Computed values

MgTaRh2 (space group I4/mmm) / r²SCAN / volume per atom: 15.2 Å³/atom
ordered Hf0.5Ti0.5S2 (space group No. 74) / SG4 / volume per atom: 20.2 Å³/atom